Computed values

Compound; Symmetry; Method; Result
EuMnCl4; Cmcm; PBE; "maximum local magnetic moment 6.78 μB; magnetic polarization J 0.12 T; E(lowest non-FM order) − E(FM) -26 meV per magnetic atom"
MgWMoO4; Ima2; r²SCAN+U; "maximum local magnetic moment 1.71 μB; magnetic polarization J 0.00 T"
NpNi4Zn; F-43m; r2SCAN; "maximum local magnetic moment 2.96 μB; magnetic polarization J 0.00 T; magnitude of the spin polarisation of the Fermi-level density of states 0.0 %; E(lowest non-FM order) − E(FM) -97 meV per magnetic atom"
Yb3TlC; Pm-3m; r2SCAN; "maximum local magnetic moment 0.41 μB; magnetic polarization J 0.21 T; magnitude of the spin polarisation of the Fermi-level density of states 72 %; E(lowest non-FM order) − E(FM) 8 meV per magnetic atom"
ThOsBr; P63/mmc; r²SCAN+rVV10; "maximum local magnetic moment 0.19 μB; magnetic polarization J 0.08 T; magnitude of the spin polarisation of the Fermi-level density of states 15 %; E(lowest non-FM order) − E(FM) 6 meV per magnetic atom"
Ag5CuPt2O8; C2/m; r²SCANh; "maximum local magnetic moment 0.63 μB; magnetic polarization J 0.00 T"
TlCoCl3; Pnma; r²SCAN+U; "maximum local magnetic moment 2.65 μB; magnetic polarization J 0.00 T; E(lowest non-FM order) − E(FM) -73 meV per magnetic atom"
NiTi5N3; P4/mmm; r2SCAN; "maximum local magnetic moment 0.66 μB; magnetic polarization J 0.28 T; magnitude of the spin polarisation of the Fermi-level density of states 11 %; E(lowest non-FM order) − E(FM) 11 meV per magnetic atom"